## (001) surface of Ge-containing Si at +4% strain and a relative As chemical potential of −0.08 eV
LDA results
surface formation energy: 0.635 J/m^2
clearing potential Δμ_clear: -0.849 eV
mean surface stress ⟨f⟩: 1.96 N/m
margin to a phase boundary: 0.66 eV
energy of segregation: -0.0365 eV